DFT results

| formula | symmetry | case | method | remark | result | experimental value |
|---|---|---|---|---|---|---|
| orthorhombic TaNbW2O8 (tantalum niobium tungsten oxide) | Cmm2, #35 | - | r2SCAN | - | mean density of states in a window of roughly ±0.4 eV centred on EF 0.338 states/eV per atom; mixing energy relative to NbWO4 and TaWO4 in the P-421m structure -1.949 meV/atom | - |
| ThRhSi3 | I4mm | (100) surface, 8.5 Å film | r2SCAN | - | specific surface energy 1.30 J m⁻² | - |
| tetragonal NaZnAs (sodium zinc arsenide) | P4/nmm, #129 | neutral interstitial zinc (Zn_i), 24-atom cell, from the pure elements | rSCAN | doubtful: it includes the strain energy of another functional's geometry | formation energy 2.57 eV | - |
| monoclinic HfSnO4 (hafnium tin oxide) | P2_1/m, #11 | - | PBE | - | density ρ 8.396 g/cm3; average distance from each atom to its closest neighbor 2.062 angstrom; cell parameter a 5.494 angstrom; unit-cell parameter b 3.490 angstrom; lattice parameter c 7.622 angstrom; angle β between the conventional lattice vectors a and c 102.2 deg | - |
| monoclinic In3Al2AsSb4 | Cm, #8 | lead atom occupying an indium lattice site (Pb_In) (site 2 of 3), 1 in 9 | PBE | - | cell parameter a 15.05 angstrom; unit-cell parameter b 4.522 angstrom; lattice parameter c 11.10 angstrom; average nearest-neighbor distance at the 4-coordinate dopant site 2.935 angstrom; relative change in mean atomic volume 1.286 % | - |
| rhombohedral Pb3Cd2SeTe4(11-20) | R-3m, #166 | 6.6 Å film | PBE | - | EA 4.21 eV | - |
| rhombohedral Mg2GaAl3O8 (magnesium gallium aluminum oxide) | R-3m, #166 | neutral oxygen vacancy defect (Vac_O) (next to 3 Al and 1 Mg), 28-atom cell, from the pure elements | MACE-MPA-0 (machine-learned potential) | - | formation energy 7.82 eV | - |
| hexagonal TiGe (titanium germanide) | P6_3/mmc, #194 | (0001) surface plane, 15.2 Å film | PBE | - | Fermi-level density of states 0.467 states/eV per atom | - |
| trigonal K-Na-Pb compound KNaPb7 | P3m1, #156 | - | PBE | - | volume 35.9 Å³ per atom | - |
| orthorhombic BaZnF4 (barium zinc fluoride) | Cmc2_1, #36 | (010) surface plane, 14.6 Å film | PBEsol | - | EA 2.62 eV | - |
| WZ InP(10-10) | - | 3.6 Å film | PBE | - | EA 3.63 eV | InP (F-43m): electron affinity 4.4 eV (approximate value) |
| hexagonal ZnTe(10-10) | P6_3mc, #186 | 14.8 Å film | PBEsol | - | specific surface energy 0.30 J m⁻² | ZnTe (F-43m): surface energy 0.56 J/m² ((110) face, fracture energy, fracture experiments) |
| Li2AuGa | F-43m | (110) surface, 4.4 Å film | r²SCAN+D3(BJ) | - | mean density of states in a window of roughly ±0.2 eV centred on EF 0.235 states/eV per atom | - |
| monoclinic ZnSnO3 (zinc tin oxide) | C2/m, #12 | (001) surface plane, 7.6 Å film | PBE | - | average distance from each atom to its closest neighbor 1.972 angstrom; slab thickness between the outermost nuclei 6.830 angstrom; minimum distance between any two atoms 1.890 angstrom | - |
| tetragonal CuBiOTe | P4/nmm, #129 | neutral tellurium vacancy defect (Vac_Te), 32-atom cell | PW91 | - | mean density of states in a window of roughly ±0.4 eV centred on EF 0.127 states/eV per atom | - |
| tetragonal TiSb2 (titanium antimonide) | I4/mcm, #140 | (101) surface plane, 6.6 Å film | PBE | - | specific surface energy 0.88 J m⁻² | - |